chalcopyrite magnesium silicon phosphide, Mg-site Sn, 1 in 10
functional: PBEsol+D3(BJ)
remark: doubtful: it includes the strain energy of another functional's geometry
substitution energy: 2.37 eV

CaPd2In7 (space group I4/mmm), neutral In vacancy (5-fold site), 30-atom cell, from the pure elements
functional: PBEsol
formation energy: 1.33 eV

Ge11 Sn1 (space group No. 157), neutral Ge-site vacancy (site 5 of 5), 36-atom cell
functional: HSE06
calculated gap between filled and empty levels: 0.000 eV

perovskite LaNiO3 (space group No. 167)
functional: WC
density of states within about 0.4 eV of the Fermi level: 0.409 states/eV per atom
spin polarisation near the Fermi level: -20.65 %
largest spin moment on one atom: 0.345 μB

strontium orthostannate (space group No. 64), (110) surface, 7.8 Å film
functional: PBEsol
electron affinity: 2.61 eV

PtPd4Ag3Au (space group Imm2)
functional: EAM (force field)
volume: 15.6 Å³/atom

O3 Pt1 Se1 (space group No. 11)
functional: rev-vdW-DF2
hole mass (harmonic mean over directions): 1.702 m_e
shear modulus (Hill average): 15.85 GPa
Young's modulus (Hill average): 40.53 GPa
highest zone-centre vibration of the computed cell: 758.4 cm⁻¹
Poisson's ratio (Hill average): 0.279

Hg2 In3 Li3 S8 (space group No. 81)
functional: PBEsol
hole mass (harmonic mean over directions): 0.498 m_e
shear modulus (Hill average): 15.71 GPa
Young's modulus (Hill average): 42.06 GPa
elastic constant C11: 53.84 GPa
elastic constant C12: 35.98 GPa
elastic constant C13: 38.88 GPa

ordered Sn0.25Ge0.625Si0.125 (space group No. 6), neutral Sn-site vacancy (next to 2 Ge and 2 Si), 32-atom cell
functional: r2SCAN
density of states within about 0.4 eV of the Fermi level: 0.225 states/eV per atom

Mo1 Nb1 P3 Ta1 (space group No. 8), neutral P-site vacancy (next to 2 Mo, 1 Nb and 3 Ta), 36-atom cell
functional: r2SCAN
mean outward shift of the defect site's first shell of neighbours: 0.011 Å
largest shift of a host atom: 0.080 Å

Al1 Hf1 Pt1 Rh1 (space group No. 119), Hf-site Ta, 1 in 8
functional: HSE06
density of states within about 0.4 eV of the Fermi level: 0.294 states/eV per atom

Cr (space group Pm-3n)
functional: MS-PBEl
density of states within about 0.4 eV of the Fermi level: 0.702 states/eV per atom

Cu2 Ge1 S2 Te1 (space group No. 44)
functional: HSE06
remark: doubtful: it includes the strain energy of another functional's geometry
formation energy: -0.35 eV/atom

Ru1 Zn2 Zr3 (space group No. 164), Zn-site Au, 1 in 12
functional: PBEsol
substitution energy: -0.40 eV

Au1 Ba2 In1 O4 (space group No. 123), In-site Al, 1 in 4
functional: HSE06
substitution energy: -3.70 eV

Ba1 Mg2 P2 (space group No. 139), P-site Se, 1 in 18
functional: HSE06
calculated widest gap near the Fermi level: 1.289 eV
calculated gap between filled and empty levels: 0.000 eV

Hf1 Pt1 S6 Sn1 (space group No. 149), ultrathin sheet, 4 layers
functional: HSE06
remark: doubtful: the cell may not be fully relaxed
ionization potential: 7.09 eV

S4 Se4 Sn3 Ta1 (space group No. 10), neutral Se-site vacancy (next to 1 Sn and 2 Ta), 24-atom cell, from the pure elements
functional: LDA
remark: doubtful: it includes the strain energy of another functional's geometry
formation energy: 1.74 eV

Ba5 Ga2 In1 (space group No. 69), Ga-site Sn, 1 in 8
functional: HSE12s
density of states within about 0.4 eV of the Fermi level: 0.944 states/eV per atom

ordered Ta0.25Nb0.75NO (space group No. 5)
functional: r2SCAN
transverse speed of sound in a polycrystal: 3.298 km/s
elastic Debye temperature: 467.9 K

Al1 Pd2 Zr3 (space group No. 123), Zr-site Hf (next to 4 Al, 4 Pd and 4 Zr), 1 in 12
functional: HSE06
density of states within about 0.4 eV of the Fermi level: 0.722 states/eV per atom

Co1 In1 Ni2 Sb1 (space group No. 187), In-site Sn, 1 in 6
functional: HSE06
remark: doubtful
net spin moment of the cell: 13.94 μB

Cu1 Ge2 P3 (space group No. 9), (010) surface, 11.3 Å film
functional: PET-OMAD-S (machine-learned potential)
surface energy: 0.85 J/m2

Au1 Br4 Cl2 Cs2 Cu1 (space group No. 139)
functional: optB86b-vdW+U
calculated smallest direct gap: 1.088 eV